- Heusler Co2MnSb (space group Fm-3m): rSCAN mean Fermi velocity 8.002 10⁵ m/s, largest spin moment on one atom 3.659 μB
- forsterite (Mg2SiO4) (space group Pnma), -1.6% strain applied along the [100] axis: DFT-r2SCAN hole mass (harmonic mean over directions) 2.075 m_e, energy relative to the unstrained cell 1.666 meV/atom, uniaxial stress, positive in tension -2.989 GPa